Crystal & System & Functional & Remark & Result \\
\hline
Ta-doped 2H-WSe$_{2}$ (P63/mmc) with 2% of W sites substituted (3.2×10²⁰ cm⁻³) & bulk layered phase, periodic dopants (q = 0), cell fixed to the undoped r2SCAN+rVV10 lattice & r²SCAN on r²SCAN+rVV10 geometries & not checked against measurements & change from spin-orbit coupling in the Fermi level's depth in the band (undoped host with as many holes in rigid bands) -0.033 eV \\
bismuth-doped 4H-SiC (P6_3mc) containing 1.0×10²¹ cm⁻³ of substitutional Bi_C (2.08% of that sublattice) & periodic array of neutral dopants, site beside 4 Si (hexagonal), at the undoped r2SCAN lattice, site symmetry 3m & DFT (r2SCAN) & not checked against measurements; another form is close in energy, and other methods may prefer it & change from spin-orbit coupling in the Fermi level's depth in the band (undoped host with as many electrons in rigid bands) 0.000 eV \\